First-principles data

According to DFT (PBEsol), SiSn (F-43m) has a formation enthalpy of 0.13 eV atom⁻¹.
According to r2SCAN+rVV10, In4SSe3 (P3m1) (remark: doubtful: it includes the strain energy of another functional's geometry) has a formation enthalpy of -0.67 eV atom⁻¹.